DFT results

[DFT-PBEsol] orthorhombic WRh5 in Amm2, no. 38: Debye temperature (elastic) = 430.5 K
[DFT-PBEsol] Ga4AlAsSb4 in Cm: Debye temperature (elastic) = 272.4 K